First-principles data

interstitially incorporated Ga in amorphous La₂Si₂O₇ (defect charge 0, energetically preferred site of each cell, arithmetic mean over cells) was studied in r2SCAN meta-GGA (remark: this method missed its lab check; a learned potential made the glass), where its nearest-neighbour distance from Ga equals 1.99 Å.